Calculated properties

We ran r²SCAN on a hafnium substitutional on titanium (next to 1 Ru) in RuTaTi4 in C2/m (substitution level 1/24) and found that its lattice parameter a is 9.543 angstrom, its unit-cell parameter b is 4.520 angstrom, its length of lattice vector c is 5.551 angstrom, its average nearest-neighbor distance at the doped site is 2.602 angstrom and its relative change in volume per atom is 0.839 %.